Computed values

As at the Hf position in ferroelectric orthorhombic HfO2 was studied in r²SCAN, where its net atomic charge of As from Bader analysis, defect charge state +1 equals 2.79 e and its net atomic charge of As from Bader analysis, defect charge state -1 equals 1.86 e.
As at the Ga position in GaP was studied in r²SCAN, where its net atomic charge of As from Bader analysis, defect charge state +2 equals 0.28 e, its net atomic charge of As from Bader analysis, defect charge state +1 equals 0.33 e, its net atomic charge of As from Bader analysis, defect charge state 0 equals 0.36 e and its net atomic charge of As from Bader analysis, defect charge state -1 equals 0.18 e.